Simulation summary

| Formula | Space group | Case | Method | Remark | Result |
|---|---|---|---|---|---|
| cubic C | Fd-3m | N_C defect, charge 0, spin 1/2, about C3v symmetry, nucleus: C with 4 C at 1.53 to 1.55 Å, 2.35 Å from the atom with the most spin, mean of 3 alike | r2SCAN on HSE06 geometries | in a test radical the isotropic part was over 25% off the all-electron value | carbon-13 contact hyperfine coupling 38.5 MHz; dipolar ¹³C hyperfine coupling constant T (A∥ = a_iso + 2T) 3.09 MHz |
| 4H-SiC | - | Si_i defect, 4H polytype, charge -1, spin 1/2, about C1 symmetry, nucleus: C with 4 Si at 1.87 to 1.92 Å, 2.66 Å from the atom with the most spin | HSE06 | this charge is never the stable one | carbon-13 contact hyperfine coupling 29.7 MHz; dipolar ¹³C hyperfine coupling constant T (A∥ = a_iso + 2T) 3.52 MHz; net unpaired spin inside the atomic Voronoi polyhedron 0.045 electrons; PAW-sphere s spin population of the atom 0.004 electrons; net p-electron spin within the atom's projector augmented-wave sphere 0.016 electrons |